Computed values

Ba₂Zn₂AsSbF₂ (No. 99) (-1.5% uniaxial strain along [100]) was studied in PET-MAD-S 1.6 (machine-learned potential) (remark: without LO-TO splitting), where its highest zone-center phonon frequency equals 260 cm⁻¹.
Within AK13, AgCd₂AlS₄ (No. 121) is found to have a mean electron effective mass of 0.33 electron masses.
AlAsS₃Se (No. 1) was studied in DD-RSH-CAM, where its calculated band gap equals 3.0 eV.
ordered In₀.₂₅Al₀.₇₅Sb (No. 121) (-2% biaxial strain in the (100) plane) was studied in DFT (PBEsol), where its volume equals 30 Å³ per atom.
Within r2SCAN meta-GGA, ordered CdS₀.₅Se₀.₅ (No. 141) is found to have a calculated smallest direct gap of 1.096 eV.
Within HSE06 hybrid DFT, V₃Zn₆Al₂Ga (No. 12) (-2.25% biaxial strain in the (001) plane) is found to have a calculated band gap of 0.0 eV.
Mo2SbP (Pmn21) was studied in HSE06 hybrid DFT, where its calculated band gap equals 0.0 eV.
Within r2SCAN meta-GGA, NbVRh₂Pt₂Zn₂ (No. 21) is found to have a mean distance from V to its 12 nearest neighbours of 2.724 Å.